Calculated properties

## YSF in P6₃/mmc
r²SCAN, with faces that a learned potential relaxed and DFT didn't results
energy of formation of a 5 nm nanocrystal based on surface slabs optimised with an ML potential instead of DFT: -3.171 eV/atom

## Ti₄C₃Bi in P6₃/mmc
r²SCAN, with faces that a learned potential relaxed and DFT didn't results
energy of formation of a 5 nm nanocrystal based on surface slabs optimised with an ML potential instead of DFT: -0.628 eV/atom

## barium niobium oxide Ba₄Nb₁₂O₁₉ in I4/mmm
r²SCAN, with faces that a learned potential relaxed and DFT didn't results
energy of formation of a 5 nm nanocrystal based on surface slabs optimised with an ML potential instead of DFT: -2.509 eV/atom

## hafnium tantalum tin carbide HfTa₃Sn₂C₃ in P3m1
r²SCAN+rVV10, with faces that a learned potential relaxed and DFT didn't results
energy of formation of a 5 nm nanocrystal based on surface slabs optimised with an ML potential instead of DFT: -0.433 eV/atom

## ZnSb2O4 in P42/mbc
r²SCAN+rVV10, with faces that a learned potential relaxed and DFT didn't results
energy of formation of a 5 nm nanocrystal based on surface slabs optimised with an ML potential instead of DFT: -1.451 eV/atom

## Zn3V2O8 in P4332
r²SCAN+U, with faces that a learned potential relaxed and DFT didn't results
energy of formation of a 5 nm nanocrystal based on surface slabs optimised with an ML potential instead of DFT: -2.002 eV/atom

## TaTi₂La₂RbO₁₀ in P2₁/c
r²SCAN, with faces that a learned potential relaxed and DFT didn't results
energy of formation of a 5 nm nanocrystal based on surface slabs optimised with an ML potential instead of DFT: -3.271 eV/atom

## NiGd₄Ge₃O₁₃ in P6₃
r²SCAN, with faces that a learned potential relaxed and DFT didn't results
energy of formation of a 5 nm nanocrystal based on surface slabs optimised with an ML potential instead of DFT: -2.545 eV/atom

## hcp Hf in P63/mmc
r²SCAN, with faces that a learned potential relaxed and DFT didn't results
energy of formation of a 5 nm nanocrystal based on surface slabs optimised with an ML potential instead of DFT: 0.360 eV/atom

## strontium platinum antimonide SrPtSb in P-6m2
r²SCAN+rVV10, with faces that a learned potential relaxed and DFT didn't results
energy of formation of a 5 nm nanocrystal based on surface slabs optimised with an ML potential instead of DFT: -0.862 eV/atom

## silver zinc fluoride Ag₂ZnF₄ in Pbam
PBEsol, with faces that a learned potential relaxed and DFT didn't results
energy of formation of a 5 nm nanocrystal based on surface slabs optimised with an ML potential instead of DFT: -1.427 eV/atom

## potassium sodium molybdenum oxide KNaMo₃O₁₀ in Pnma
r²SCAN+U, with faces that a learned potential relaxed and DFT didn't results
energy of formation of a 5 nm nanocrystal based on surface slabs optimised with an ML potential instead of DFT: -1.990 eV/atom

## Zr4Ni2O in Fd-3m
r²SCAN, with faces that a learned potential relaxed and DFT didn't results
energy of formation of a 5 nm nanocrystal based on surface slabs optimised with an ML potential instead of DFT: -0.826 eV/atom

## calcium hafnium sulfide Ca₂Hf₃S₈ in Pbam
r²SCAN, with faces that a learned potential relaxed and DFT didn't results
energy of formation of a 5 nm nanocrystal based on surface slabs optimised with an ML potential instead of DFT: -1.852 eV/atom

## cesium copper titanium telluride CsCuTiTe₃ in Cmcm
r²SCAN+rVV10, with faces that a learned potential relaxed and DFT didn't results
energy of formation of a 5 nm nanocrystal based on surface slabs optimised with an ML potential instead of DFT: -0.727 eV/atom

## CsAsS₆ in Pmn2₁
r²SCAN+rVV10, with faces that a learned potential relaxed and DFT didn't results
energy of formation of a 5 nm nanocrystal based on surface slabs optimised with an ML potential instead of DFT: -0.349 eV/atom

## K3PO4 in Pnma
r²SCAN, with faces that a learned potential relaxed and DFT didn't results
energy of formation of a 5 nm nanocrystal based on surface slabs optimised with an ML potential instead of DFT: -2.332 eV/atom

## LiAsTeO₆ in P-31c, face: (0 0 1)
r²SCAN, with faces that a learned potential relaxed and DFT didn't results
energy of formation of a 5 nm nanocrystal based on surface slabs optimised with an ML potential instead of DFT: -1.297 eV/atom

## strontium neodymium cobalt silicide SrNdCoSi in P4/nmm
r²SCAN+rVV10, with faces that a learned potential relaxed and DFT didn't results
energy of formation of a 5 nm nanocrystal based on surface slabs optimised with an ML potential instead of DFT: -0.279 eV/atom

## potassium bismuth oxide KBiO₃ in Pnma
BEEF-vdW, with faces that a learned potential relaxed and DFT didn't results
energy of formation of a 5 nm nanocrystal based on surface slabs optimised with an ML potential instead of DFT: -1.041 eV/atom

## palladium sulfide Pd₁₁S₂ in P-4m2
r²SCAN, with faces that a learned potential relaxed and DFT didn't results
energy of formation of a 5 nm nanocrystal based on surface slabs optimised with an ML potential instead of DFT: 0.079 eV/atom

## ErNiSi in Pnma
r²SCAN, with faces that a learned potential relaxed and DFT didn't results
energy of formation of a 5 nm nanocrystal based on surface slabs optimised with an ML potential instead of DFT: -0.653 eV/atom

## Ag₂Pt₂Sr₅Sb₄Cl₂ in R-3m
r²SCAN, with faces that a learned potential relaxed and DFT didn't results
energy of formation of a 5 nm nanocrystal based on surface slabs optimised with an ML potential instead of DFT: -1.203 eV/atom

## NdLa₃Si₄O₅N₆ in P2₁3
r²SCAN, with faces that a learned potential relaxed and DFT didn't results
energy of formation of a 5 nm nanocrystal based on surface slabs optimised with an ML potential instead of DFT: -2.190 eV/atom

## FeB-type LaSi in Pnma
r²SCAN, with faces that a learned potential relaxed and DFT didn't results
energy of formation of a 5 nm nanocrystal based on surface slabs optimised with an ML potential instead of DFT: -0.564 eV/atom

## gallium tin antimonide GaSn₂Sb in I-42d, face: (0 0 1)
r²SCAN+rVV10, with faces that a learned potential relaxed and DFT didn't results
energy of formation of a 5 nm nanocrystal based on surface slabs optimised with an ML potential instead of DFT: 0.152 eV/atom

## indium sulfide In₄S₃ in Pnnm
r²SCAN+rVV10, with faces that a learned potential relaxed and DFT didn't results
energy of formation of a 5 nm nanocrystal based on surface slabs optimised with an ML potential instead of DFT: -0.481 eV/atom

## Ga₃Tl₃SiSe₈ in P-42c
r²SCAN+rVV10, with faces that a learned potential relaxed and DFT didn't results
energy of formation of a 5 nm nanocrystal based on surface slabs optimised with an ML potential instead of DFT: -0.565 eV/atom

## C15b Cu₅Zr, face: (1 0 0)
r²SCAN, with faces that a learned potential relaxed and DFT didn't results
energy of formation of a 5 nm nanocrystal based on surface slabs optimised with an ML potential instead of DFT: 0.070 eV/atom

## CrLaSrGeO₆ in F-43m
r²SCAN+rVV10, with faces that a learned potential relaxed and DFT didn't results
energy of formation of a 5 nm nanocrystal based on surface slabs optimised with an ML potential instead of DFT: -2.752 eV/atom

## α-Gd₂S₃
r²SCAN, with faces that a learned potential relaxed and DFT didn't results
energy of formation of a 5 nm nanocrystal based on surface slabs optimised with an ML potential instead of DFT: -2.187 eV/atom